Computed values

Formula & Space group & Case & Functional & Remark & Result \\
\hline
Ag7Cu & P4/mmm & - & DFT (LDA) & doubtful: it includes the strain energy of another functional's geometry & energy of formation 0.06 eV/atom \\
BaCu3O4 & Cmmm & uniaxial [001] strain of +0.75% & DFT (LDA) & - & density of states within about 0.2 eV of the Fermi level 0.404 states/eV per atom \\
YSc3O6 & R-3 & - & WC & doubtful: it includes the strain energy of another functional's geometry & energy of formation -3.54 eV/atom \\
CdRhBr6 & R-3 & - & SevenNet-0 (machine-learned potential) & - & bulk modulus 18 GPa \\